Calculated properties

Crystal; Space group; System; experiment; Functional; Remark; Enthalpy of formation [eV per atom]
WTaS4; P-6m2; -; -; optB88-vdW; -; -1.16
SnSeTe; -; sheet; -; DFT (PBEsol); doubtful: it includes the strain energy of another functional's geometry; 0.04
PbCdTe2; P3m1; -; -; DFT-LDA; -; -0.15
fluorite-type SnO2; -; -; SnO2 (rutile, P42/mnm): formation enthalpy = -138.8 kcal/mol; revPBE; doubtful: it includes the strain energy of another functional's geometry; -1.14
BiSbSe2Te; R3m; -; -; PET-OMAD-S+D3(BJ) (machine-learned potential); -; -0.24
SnHfCa2O6; Fm-3m; -; -; DFT (PBE); doubtful: it includes the strain energy of another functional's geometry; -2.63
AlBN2; P-6m2; -; -; r2SCAN+rVV10; doubtful: it includes the strain energy of another functional's geometry; -0.60
BiVC2; P63mc; -; -; PBE+D3(BJ); -; 0.92
γ-In2Se3; P61; -; In2Se3 (hexagonal): formation enthalpy = -326 kJ/mol; DFT (PBEsol); -; -0.49
cubic TiPbO3; Pm-3m; relaxed from Pm-3m; TiPbO3 (P4mm): formation enthalpy = -1195 kJ/mol, or -2.4765 eV/atom (298 K); WC; doubtful: it includes the strain energy of another functional's geometry; -2.37
Al2GaInSb4; P3m1; ordered P3m1 structure with 30% unlike-atom pairs; -; MACE-MPA-0 (machine-learned potential); -; -0.15
Mn2MgO4; Fddd; -; -; DFT (PBE); -; -2.01
WSn3O8; P2; -; -; DFT-LDA; doubtful: it includes the strain energy of another functional's geometry; -2.04
In3BiSeTe5; Cm; -; -; MACE-MPA-0+D3(BJ) (machine-learned potential); -; -0.26
NbMoS3; P21/m; -; -; DFT (PBE); -; -0.94
In2Sc2YN5; R3m; -; -; DFT-LDA; doubtful: it includes the strain energy of another functional's geometry; -1.34
Ge3Si2C3; P3m1; -; -; r2SCAN meta-GGA; doubtful: it includes the strain energy of another functional's geometry; 1.09
NbWAsP3; Cm; -; -; r2SCAN+rVV10; doubtful: it includes the strain energy of another functional's geometry; -0.51
SiO2; C2221; -; SiO2 (low-quartz, P3121): formation enthalpy = -910.6 kJ/mol (298 K); DFT (PBEsol); doubtful: it includes the strain energy of another functional's geometry; -2.88
L10 ZnNi; P4/mmm; -; -; MACE-MPA-0 (machine-learned potential); -; -0.25
MgS3; Pmm2; -; -; DFT (PBEsol); -; -0.54
RbBe3FeF9; P1; -; -; PBE+U; -; -3.33
YGeSbTe4; I-4m2; -; -; DFT (PBEsol); -; -0.46
HgCsSb; P63/mmc; -; -; PET-MAD-S 1.6+D3(BJ) (machine-learned potential); -; -0.47
SnNiH3; Cmcm; -; -; PBE+D3(BJ); -; 0.12
ordered GaP0.2Sb0.8; I-4; -; -; DFT (PBE); doubtful: it includes the strain energy of another functional's geometry; -0.19
NbScPb2O6; Amm2; -; -; DFT (PBE); -; -2.29
ScLuO3; R-3c; -; -; r2SCAN meta-GGA; -; -3.60
Mg4NSbCl2; I-4m2; -; -; MS2; doubtful: it includes the strain energy of another functional's geometry; -0.86
Pt5W2Ta3; P4/mmm; -; -; MACE-MPA-0 (machine-learned potential); -; -0.47
BaSrTi2O6; P4mm; -; -; MACE-MPA-0 (machine-learned potential); -; -3.26
ordered AlSe0.5S0.5; P-6m2; -; -; PBE+D4; -; -0.81